formula	case	functional	remark	log10 of the desorption rate constant in s⁻¹ (200 °C)	log10 of the desorption rate constant in s⁻¹ (300 °C)	log10 of the desorption rate constant in s⁻¹ (400 °C)
Al(N(CH₃)₂)2(C5H5) adsorbed on the mixed Al–Ir termination of IrAl(110)	-	detailed balance with unit sticking on rev-vdW-DF2	this method missed its lab check on binding energies	-16.6	-10.0	-5.4
PF3 adsorbed on Al/Rh-terminated RhAl(110)	-	detailed balance with unit sticking on RPBE//rev-vdW-DF2	the same calculation in rev-vdW-DF2 missed its lab check on binding energies	4.8	6.8	8.2
Al(acac)(CH3)2 adsorbed on Rh(111)	acac: acetylacetonate	detailed balance with unit sticking on r2SCAN+rVV10//rev-vdW-DF2	the same calculation in rev-vdW-DF2 missed its lab check on binding energies; a bond is so stretched that an adsorbate may be little more than its pieces; some starts fell apart, so it may be short-lived; the slab's lower magnetic state isn't used	-9.1	-3.9	-0.2
SiH4 adsorbed on Co/Si-terminated CoSi(100)	-	detailed balance with unit sticking on RPBE//rev-vdW-DF2	the same calculation in rev-vdW-DF2 missed its lab check on binding energies	10.7	11.6	12.1
Mo(111) with adsorbed C₆H₆	-	detailed balance with unit sticking on r2SCAN+rVV10//rev-vdW-DF2	the same calculation in rev-vdW-DF2 missed its lab check on binding energies	-8.1	-3.8	-0.8
Al(iPr-amd)I2 adsorbed on Al-terminated θ-CuAl2(001)	iPr-amd: N,N'-diisopropylacetamidinate	detailed balance with unit sticking on rev-vdW-DF2	this method missed its lab check on binding energies; some starts fell apart, so it may be short-lived	7.1	9.6	11.3
Ir(111) with adsorbed N(CH₃)₃	-	detailed balance with unit sticking on r2SCAN+rVV10//rev-vdW-DF2	the same calculation in rev-vdW-DF2 missed its lab check on binding energies	0.1	3.0	5.1
Ni(111) with adsorbed BH₃	-	detailed balance with unit sticking on optB88-vdW//rev-vdW-DF2	the same calculation in rev-vdW-DF2 missed its lab check on binding energies	-5.6	-1.7	1.0
MoOI₂ on Si-terminated tetragonal MoSi₂(112)	-	detailed balance with unit sticking on RPBE//rev-vdW-DF2	the same calculation in rev-vdW-DF2 missed its lab check on binding energies; some starts fell apart, so it may be short-lived	-11.3	-6.0	-2.3
SiCl₃OC(CH₃)(CHC(CH₃)(O)) on the Si-terminated CoSi₂(111) surface	-	detailed balance with unit sticking on r2SCAN+rVV10//rev-vdW-DF2	the same calculation in rev-vdW-DF2 missed its lab check on binding energies; a lower, chelated state may have been missed	3.3	6.1	8.1
AlH(N(CH3)2)2 adsorbed on Al-terminated Al3Ti(110)	-	detailed balance with unit sticking on optB88-vdW//rev-vdW-DF2	the same calculation in rev-vdW-DF2 missed its lab check on binding energies	-9.2	-4.2	-0.7
WI₄ on Si-terminated tetragonal WSi₂(112)	-	detailed balance with unit sticking on optB88-vdW//rev-vdW-DF2	the same calculation in rev-vdW-DF2 missed its lab check on binding energies; the surface itself rearranges; some starts fell apart, so it may be short-lived	-20.9	-14.2	-9.4
SiH₃CH₂CHCH₂ adsorbed on the Ni/Si-terminated NiSi(111) surface	-	detailed balance with unit sticking on optB88-vdW//rev-vdW-DF2	the same calculation in rev-vdW-DF2 missed its lab check on binding energies; some starts fell apart, so it may be short-lived	0.5	3.6	5.7
Al(C₂H₅)₃ adsorbed on the Al/Co-terminated CoAl(110) surface	-	detailed balance with unit sticking on optB88-vdW//rev-vdW-DF2	the same calculation in rev-vdW-DF2 missed its lab check on binding energies; some starts fell apart, so it may be short-lived	1.2	4.2	6.2
Ru(10-11) with adsorbed CH₃CH₂CH₃	-	detailed balance with unit sticking on r2SCAN+rVV10//rev-vdW-DF2	the same calculation in rev-vdW-DF2 missed its lab check on binding energies	9.1	10.1	10.8
CH₃CH₂CH₃ adsorbed on C49 TiSi₂(021) with Si termination (a < c < b setting)	-	detailed balance with unit sticking on optB88-vdW//rev-vdW-DF2	the same calculation in rev-vdW-DF2 missed its lab check on binding energies	11.6	12.0	12.3